Co₃S₄ (Fd3̄m, cubic)
functional: LAK
lattice parameter a: 9.680 Å
observed: a = 9.43 Å (linnaeite)